* free-standing ZrO2 slab (parent phase: antipolar orthorhombic Pbca, orientation: (210), cation layers: 5), indexed on a 10.1 × 5.3 × 5.1 Å cell, bare: r2SCAN+rVV10 (remark: not checked against measurements) effective coordination number in cation layer 1 (counted from the face with the higher vacuum level) 4.5, effective coordination number in cation layer 2 (counted from the face with the higher vacuum level) 6.6, effective coordination number in cation layer 3 (counted from the face with the higher vacuum level) 6.9, effective coordination number in cation layer 4 (counted from the face with the higher vacuum level) 6.6, effective coordination number in cation layer 5 (counted from the face with the higher vacuum level) 5.3
* monoclinic HfO2 [P21/c], Se on O's site, on the O site with 4 Hf neighbours at a mean 2.20 Å, net spin 0 μB at charge +4 and 1 μB at charge +3, in a metastable form at charge +3: r²SCAN (remark: it has rearranged away from the named sites; one charge is never the lowest (negative U)) mass-weighted displacement ΔQ between the charge states (+4/+3) 4.35 amu^½ Å, largest displacement of an atom between the charge states (+4/+3) 0.35 Å
* reaction Ti(N(CH3)2)3(Cp)* + H* → Ti(N(CH3)2)2(Cp)* + HN(CH3)2* on Al-terminated γ-TiAl(110): optB88-vdW//rev-vdW-DF2 (remark: the same calculation in rev-vdW-DF2 missed its lab check; only an estimate, as no saddle converged) activation barrier from the separately adsorbed reactants 1.33 eV
* a-SiO2 with an OH site density of 4.1 sites/nm², tetrakis(ethylmethylamido)hafnium adsorbed on a full inhibitor layer of (dimethylamino)trimethylsilane (bound by SiMe3(NMe2) + H* → SiC3H9* + C2H7N; 2.8 per nm²), less one molecule per cell,, 1.45 nm² cell, gas at 10 Pa: transition-state theory on r2SCAN+rVV10 (remark: not checked against measurements; one patch of a glass that a learned potential made; the slab has a lower form; with estimated vibrations) log10 of the equilibrium fractional coverage by the intact molecule, ignoring reactions (250 °C) -9.6
* amorphous Si3N4, surface groups: 4.3 NH2/nm² + 4.3 NH/nm², reaction [C4H10O3Si]H* + HfCl4 → [C4H10O3Si]HfCl3* + HCl at a full inhibitor layer of butyltrihydroxysilane (bound by Si(nBu)(OH)3 + NH2* → SiC4H11O3* + NH3; 3.4 per nm²), less one molecule per cell,, 1.16 nm² cell, gas at 10 Pa: transition-state theory on HSE06-D3(BJ)//r2SCAN+rVV10 (remark: not checked against measurements; its edge-sharing tetrahedra may be unusually reactive; no saddle was found; one patch of a glass that a learned potential made; the products lie above the transition state; the reference layer relaxed to a lower form; the slab has a lower form; with estimated vibrations) log10 of the reaction probability per collision (250 °C) 0.0
* a free-standing (110) film of 8 cation layers cut from polar orthorhombic (Pca21) Hf0.5Zr0.5O2, polar axis c, Hf and Zr in alternate planes, 2×1 cell, bare: one-shot HSE06 on r2SCAN+rVV10 orbitals and geometries (remark: not checked against measurements) surface energy (mean of both faces) 1.6 J/m2, energy relative to the bulk monoclinic (P21/c) phase 523.9 meV per cation, energy of the crystal that it was cut from relative to the bulk monoclinic (P21/c) phase 66.7 meV per cation
* zinc-blende GeSi [F-43m], interstitial Na, ordered model, charge +1, no free-carrier scattering: HSE06 (partly with r2SCAN force constants) + T-matrix and Boltzmann transport (remark: the same calculation in r2SCAN missed its lab check on dopants that give free carriers; the real, disordered material conducts heat much less well) threshold defect concentration (lowering the lattice thermal conductivity at 300 K by 10%) 1.6e+19 cm⁻³, threshold defect concentration (lowering the lattice thermal conductivity at 300 K by 50%) 2.8e+20 cm⁻³
* near-interfacial H_i defect in an a-HfO2/a-SiO2 stack, 0.5 Å into the amorphous SiO2 from interface 2, bonded to 1 O at charge +1, bonded to 1 Si at charge -1: HSE (remark: one site in one model; the H stays a proton, with its electrons on the stack's own atoms; this method missed its lab check) effective correlation energy U (charge 0) -3.04 eV